DFT results

compound	functional	remark	segregation energy from its most stable site in bulk Ru (negative if bound) [eV]
In diffusion along the (10-12)[1-210] symmetric tilt grain boundary in hcp Ru	RPBE	the same calculation in r2SCAN missed its lab check	-0.67